Computed values

SbTe (Fm-3m) by DFT-HSE06 → formation energy from the elements 0.07 eV atom⁻¹
V2MoSe4Te2 (P3m1) by DFT-HSE06 (remark: doubtful: it includes the strain energy of another functional's geometry) → formation energy from the elements -0.67 eV atom⁻¹
PbCd2STe2 (Imm2) by DFT-PBEsol → formation energy from the elements -0.32 eV atom⁻¹
ordered Rb1.5KLi0.5Bi (R-3m) by AM05 (remark: doubtful: it includes the strain energy of another functional's geometry) → formation energy from the elements -0.35 eV atom⁻¹
Ti2VSn (P4_2/mmc) by r2SCAN+rVV10 → formation energy from the elements -0.31 eV atom⁻¹
Ca2PdPt5Al4 (Cmmm) by r2SCAN-L → formation energy from the elements -1.01 eV atom⁻¹
PtCd3 (I4/mmm) by DFT-r2SCAN → formation energy from the elements -0.25 eV atom⁻¹
TlCdCrBr6 (P312) by rMS-RPBEl (remark: doubtful: it includes the strain energy of another functional's geometry) → formation energy from the elements -0.80 eV atom⁻¹
Zr4RhGa (P4/mcc) by DFT-r2SCAN → formation energy from the elements -0.55 eV atom⁻¹
WPt5 (Amm2) by DFT (LDA) (remark: doubtful: it includes the strain energy of another functional's geometry) → formation energy from the elements -0.14 eV atom⁻¹
ordered BaZr0.5Ti0.5O3 (P4/mmm) by MACE-MPA-0 (machine-learned potential) → formation energy from the elements -3.28 eV atom⁻¹
ordered Mg0.5Zn0.5Se0.5Te0.5 (Cc) by DFT-r2SCAN → formation energy from the elements -0.96 eV atom⁻¹
Ti6AlPb (P-6m2) by DFT-PBEsol → formation energy from the elements -0.18 eV atom⁻¹
CrFe2Ni9 (P4/mmm) by optB88-vdW (remark: doubtful: it includes the strain energy of another functional's geometry) → formation energy from the elements -0.06 eV atom⁻¹
Hf2Zr4FeSn2 (Amm2) by DFT-HSE06 → formation energy from the elements -0.26 eV atom⁻¹
In3Ga3PSb5 (Pmm2) by PET-OMAD-S (machine-learned potential) → formation energy from the elements 0.03 eV atom⁻¹
FeNiTi2O6 (R3) by DFT-r2SCAN → formation energy from the elements -2.54 eV atom⁻¹
BaBi2 (Cmcm) by r2SCAN+SOC → formation energy from the elements -0.79 eV atom⁻¹
ZrCoPtAl (F-43m) by BLYP → formation energy from the elements -0.76 eV atom⁻¹
Sn2TeO6 (P-31m) by rev-vdW-DF2 → formation energy from the elements -1.34 eV atom⁻¹
Pt3AgIn2 (P4/mmm) by optB88-vdW (remark: doubtful: it includes the strain energy of another functional's geometry) → formation energy from the elements -0.22 eV atom⁻¹
Co3Sn2AgIn2 (R3m) by PET-OMat-S (machine-learned potential) → formation energy from the elements 0.17 eV atom⁻¹
Ba3As2P (P-62m) by rMS-RPBEl → formation energy from the elements -1.14 eV atom⁻¹
Sc4InAl2N7 (R-3m) by DFT-HSE06 (remark: doubtful: it includes the strain energy of another functional's geometry) → formation energy from the elements -1.48 eV atom⁻¹